When a Ga atom (bonded to 4 O; 3.80 Å from the defect) at interstitial H (charge -1; as a hydroxyl; nearest metals Ga at 2.5 Å, In at 2.6 Å, Zn at 2.8 Å, In at 3.0 Å and In at 3.1 Å) in low-density a-InGaZnO4 (ρ = 5.24 g/cm³) is calculated with LAK on r2SCAN geometries (remark: such values missed their lab check; a learned potential made the glass; metals trap two of the electrons, and in HSE06 such forms are almost never as stable as charge +1), the ⁷¹Ga C_Q is 14.2 MHz.